Simulation summary

Task: estimate the r²SCAN result for antipolar orthorhombic (Pbca) Hf0.5Zr0.5O2 with Ge on 25% of the cation sites (stress-free, one quasi-random Hf12Zr12Ge8O64 cell) (remark: not checked against measurements).
Answer: smallest of the three pseudocubic lattice parameters 4.988 angstrom, length of the middle pseudocubic axis 5.068 angstrom and longest pseudocubic lattice constant 5.189 angstrom

Task: estimate the LDA result for tetragonal (P42/nmc) HfO2 co-doped with Gd on 12.5% and Ti on 6.25% of the cation sites, with compensating vacancies on 3.12% of the O sites (cell and ions relaxed to zero stress, single Hf26Gd4Ti2O62 SQS cell) (remark: not checked against measurements; the tetragonal cell is distorted, and is tetragonal only on average; nearer to cubic than to tetragonal).
Answer: smallest of the three pseudocubic lattice parameters 5.056 angstrom, length of the middle pseudocubic axis 5.064 angstrom and longest pseudocubic lattice constant 5.080 angstrom

Q: What does r2SCAN+rVV10 give for Al-substituted Pbca Hf0.5Zr0.5O2 (antipolar orthorhombic), Al/(all cations) = 6.25%, compensating O vacancy site fraction = 1.56% (epitaxial constraint: polar phase (111), biaxial strain -2%, orientation of lowest energy for this phase, 1 SQS, Hf15Zr15Al2O63) (remark: not checked against measurements)?
A: The smallest of the three pseudocubic lattice parameters is 4.955 angstrom, the length of the middle pseudocubic axis is 5.022 angstrom and the longest pseudocubic lattice constant is 5.181 angstrom.

Q: What does LDA give for antipolar orthorhombic (Pbca) HfO2 with uncompensated vacancies on 3.12% of the O sites (stress-free, Hf32O62 cell) (remark: not checked against measurements)?
A: The smallest of the three pseudocubic lattice parameters is 4.946 angstrom, the length of the middle pseudocubic axis is 4.980 angstrom and the longest pseudocubic lattice constant is 5.179 angstrom.

Q: What does LDA give for monoclinic P21/c Hf0.5Zr0.5O2 doped with 6.25% Si on the cation sites (cell and ions relaxed to zero stress, single Hf15Zr15Si2O64 SQS cell) (remark: not checked against measurements)?
A: The smallest of the three pseudocubic lattice parameters is 5.073 angstrom, the length of the middle pseudocubic axis is 5.081 angstrom and the longest pseudocubic lattice constant is 5.279 angstrom.

Task: estimate the r²SCAN result for polar orthorhombic (Pca21) Hf0.5Zr0.5O2 with Y on 6.25% of the cation sites and compensating vacancies on 1.56% of the O sites (epitaxial constraint: polar phase (001), biaxial strain +2%, orientation of lowest energy for this phase, 1 SQS, Hf15Zr15Y2O63) (remark: not checked against measurements).
Answer: smallest of the three pseudocubic lattice parameters 5.013 angstrom, length of the middle pseudocubic axis 5.168 angstrom and longest pseudocubic lattice constant 5.384 angstrom

Q: What does LDA give for La-substituted Pbca Hf0.5Zr0.5O2 (antipolar orthorhombic), La/(all cations) = 6.25%, compensating O vacancy site fraction = 1.56% (epitaxial constraint: polar phase (111), biaxial strain -3%, orientation of lowest energy for this phase, 1 SQS, Hf15Zr15La2O63) (remark: not checked against measurements)?
A: The smallest of the three pseudocubic lattice parameters is 4.942 angstrom, the length of the middle pseudocubic axis is 4.997 angstrom and the longest pseudocubic lattice constant is 5.166 angstrom.

Task: estimate the PBEsol result for monoclinic (P21/c) HfO2 with Al on 6.25% of the cation sites and compensating vacancies on 1.56% of the O sites (clamped to the polar phase's (001) plane at -1% biaxial strain, in its own lowest orientation, one quasi-random Hf30Al2O63 cell) (remark: not checked against measurements).
Answer: smallest of the three pseudocubic lattice parameters 4.948 angstrom, length of the middle pseudocubic axis 5.167 angstrom and longest pseudocubic lattice constant 5.288 angstrom

Task: estimate the LDA result for Gd-substituted Pbca Hf0.5Zr0.5O2 (antipolar orthorhombic), Gd/(all cations) = 6.25%, compensating O vacancy site fraction = 1.56% (epitaxial constraint: polar phase (111), biaxial strain +2%, orientation of lowest energy for this phase, 1 SQS, Hf15Zr15Gd2O63) (remark: not checked against measurements).
Answer: smallest of the three pseudocubic lattice parameters 5.038 angstrom, length of the middle pseudocubic axis 5.083 angstrom and longest pseudocubic lattice constant 5.242 angstrom

Task: estimate the PBEsol result for Ta/N co-doped HfO2 (antipolar o-phase, Pbca, 12.5% Ta on cation sites, 6.25% N on anion sites) (cell and ions relaxed to zero stress, single Hf28Ta4O60N4 SQS cell) (remark: not checked against measurements).
Answer: smallest of the three pseudocubic lattice parameters 4.974 angstrom, length of the middle pseudocubic axis 5.040 angstrom and longest pseudocubic lattice constant 5.204 angstrom

Q: What does PBEsol give for Mn-doped monoclinic Hf0.5Zr0.5O2 (P21/c) with Mn on 6.25% of cation sites and charge-compensating vacancies on 3.12% of O sites (cell and ions relaxed to zero stress, single Hf15Zr15Mn2O62 SQS cell) (remark: not checked against measurements)?
A: The smallest of the three pseudocubic lattice parameters is 5.121 angstrom, the length of the middle pseudocubic axis is 5.183 angstrom and the longest pseudocubic lattice constant is 5.286 angstrom.

Task: estimate the PBEsol result for the antipolar Pbca phase of Hf0.5Zr0.5O2 with 6.25% of the cations replaced by La, another 3.12% by Ti and 1.56% of the O atoms removed for charge compensation (cell and ions relaxed to zero stress, single Zr15Hf14La2TiO63 SQS cell) (remark: not checked against measurements).
Answer: smallest of the three pseudocubic lattice parameters 5.031 angstrom, length of the middle pseudocubic axis 5.098 angstrom and longest pseudocubic lattice constant 5.248 angstrom